## ZrTi3Si3Ge (#6), -0.75% equibiaxial strain in (010)
PET-OMAD-S (machine-learned potential) results
mean atomic volume: 15.4 Å³ per atom

## Mg3CTe (#221), (001)-plane biaxial strain: +1.6%, cell clamped out of plane
PET-OMat-S (machine-learned potential) results
total energy per atom referenced to zero strain: 4.467 meV/atom
mean biaxial stress (tension positive): 2.349 GPa

## ordered GaSe0.5S0.5, 2D sheet
DFT (r2SCAN) results
calculated bandgap energy: 2.66 eV

## Mg2ZnO3 (#164), (0001)-plane biaxial strain: +2%, cell clamped out of plane
HSE06@PBE results
calculated Eg^dir: 5.091 eV

## AgNbO3 (#63)
HSE06@PBE results
calculated bandgap energy: 2.88 eV
lab value: AgNbO3 (phase not stated): band gap = 2.86 eV

## MoPI (#187), pressure: 1.5 GPa
PBE+D3(BJ) results
mean atomic volume: 19.5 Å³ per atom

## AlNbZr2H6 (Amm2), at 1.5 GPa
rVV10 results
lattice parameter a: 5.940 Å
length of lattice vector b: 3.070 Å
unit-cell parameter c: 11.16 Å
density ρ: 5.030 g/cm^3
mean nearest-neighbour (NN) spacing: 1.978 Å

## WSSe (P-6m2), P-6m2 order with 30% unlike pairs
PET-OMAD-S+D3(BJ) (machine-learned potential) results
mean atomic volume: 17.6 Å³ per atom

## Ge5Si7 (#156)
DFT (PBE) results
remark: doubtful: the gap is so narrow that the bands may be inverted
conduction-band effective mass: 0.34 m0

## Ga7P6As (#44), -2% strain applied along the [100] axis
GFN1-xTB (tight binding) results
total energy per atom referenced to zero strain: 2.969 meV/atom
applied uniaxial stress (σ > 0 for tension): -2.136 GPa

## MgCdZnTe3 (#156), -0.5% equibiaxial strain in (0001)
DFT (PBE) results
mean atomic volume: 33.2 Å³ per atom

## C, 2D sheet
DFT (PBE) results
lattice parameter a: 2.465 Å
mean nearest-neighbour (NN) spacing: 1.423 Å
distance between the outermost atomic planes: 0.000 Å
shortest center-to-vertex distance in the C coordination polyhedron: 1.423 Å
longest C–X distance (X = first-shell neighbor): 1.423 Å